(100) Y5Bi4Se surface (space group I4/m), 4.8 Å slab
functional: HISS
DOS near E_F (about ±0.2 eV): 0.455 states/eV per atom

(001) ZrMnGe surface (space group I4/mmm), 13.5 Å slab
functional: DFT-HSE06
DOS near E_F (about ±0.2 eV): 0.449 states/eV per atom
spin polarization near the Fermi level: -11.62 %
maximum local spin moment: 3.967 μB

Sc5Al3 (space group P4/mmm)
functional: DFT-HSE06
DOS near E_F (about ±0.2 eV): 0.642 states/eV per atom

Ta4Nb4Mo, film, in (110) orientation,, around 14 Å in thickness, indices relative to the ordered structure's axes, outermost Nb exchanged for V
functional: DFT-r2SCAN
DOS near E_F (about ±0.2 eV): 1.402 states/eV per atom

(11-20) MnFe2Ni surface (space group P3m1), 3.7 Å slab
functional: DFT-HSE06
DOS near E_F (about ±0.2 eV): 0.208 states/eV per atom
spin polarization near the Fermi level: 12.88 %
maximum local spin moment: 4.322 μB

(110) HfTaMn2 surface (space group P4/mmm), 6.5 Å slab
functional: DFT-r2SCAN
DOS near E_F (about ±0.2 eV): 0.764 states/eV per atom
spin polarization near the Fermi level: -47.32 %
maximum local spin moment: 2.772 μB

BaCu2Si (space group P63/mmc)
functional: DFT-PBEsol
DOS near E_F (about ±0.2 eV): 0.394 states/eV per atom

Ba2IrPdIn4 (space group Amm2)
functional: r²SCAN+SOC
DOS near E_F (about ±0.2 eV): 0.447 states/eV per atom

Ta5W6Mo (space group Immm), (001) surface, 13.5 Å film
functional: DFT (LDA)
DOS near E_F (about ±0.2 eV): 0.705 states/eV per atom

ScNiAl2 (space group Cmcm)
functional: GAM
DOS near E_F (about ±0.2 eV): 0.419 states/eV per atom

CaNi2Ga2 (space group P4/nmm), (100) surface, 6.2 Å film
functional: DFT-PBEsol
DOS near E_F (about ±0.2 eV): 0.511 states/eV per atom

(11-20) LaNiGe surface (space group P63/mmc), 8.2 Å slab
functional: r²SCAN+rVV10
DOS near E_F (about ±0.2 eV): 1.096 states/eV per atom

Ti2Pd2Sn (space group R-3m)
functional: MS0
DOS near E_F (about ±0.2 eV): 0.503 states/eV per atom
spin polarization near the Fermi level: 65.04 %
maximum local spin moment: 0.857 μB

SrPd2Sb2, (100) film, about 14 Å thick, with Ni for the outermost Pd
functional: DFT-r2SCAN
DOS near E_F (about ±0.2 eV): 0.478 states/eV per atom

(100) Ta3Ge2 surface (space group P4/mbm), 6.8 Å slab
functional: DFT-HSE06
DOS near E_F (about ±0.2 eV): 0.676 states/eV per atom

(110) Ta4W3Mo4 surface (space group C2/m), 13.3 Å slab
functional: DFT-PBEsol
DOS near E_F (about ±0.2 eV): 0.699 states/eV per atom

(100) SrAg4 surface (space group I4/mmm), 4.3 Å slab
functional: DFT-PBEsol
remark: doubtful
DOS near E_F (about ±0.2 eV): 0.206 states/eV per atom

(110) Zr2Ag3 surface (space group I4/mmm), 7.1 Å slab
functional: DFT-r2SCAN
DOS near E_F (about ±0.2 eV): 0.894 states/eV per atom

Y2AgSe (space group Cmcm)
functional: DFT-HSE06
DOS near E_F (about ±0.2 eV): 0.444 states/eV per atom

InSn3Bi (space group P21/m)
functional: DFT-r2SCAN
DOS near E_F (about ±0.2 eV): 0.498 states/eV per atom

(110) CoNiZn2 surface (space group Fm-3m), 8.0 Å slab
functional: BEEF-vdW
DOS near E_F (about ±0.2 eV): 0.852 states/eV per atom
spin polarization near the Fermi level: -28.23 %
maximum local spin moment: 1.243 μB

(100) MnNiCu2 surface (space group I4/mmm), 5.3 Å slab
functional: DFT-r2SCAN
DOS near E_F (about ±0.2 eV): 0.546 states/eV per atom
spin polarization near the Fermi level: -39.17 %
maximum local spin moment: 4.131 μB

PtAg3, (11-20) film, about 8 Å thick ({110} on the underlying cubic axes)
functional: DFT-HSE06
remark: doubtful
DOS near E_F (about ±0.2 eV): 0.289 states/eV per atom

Au4Ag3Sn2 (space group C2/m), (100) surface, 17.5 Å film
functional: DFT-PBEsol
DOS near E_F (about ±0.2 eV): 0.327 states/eV per atom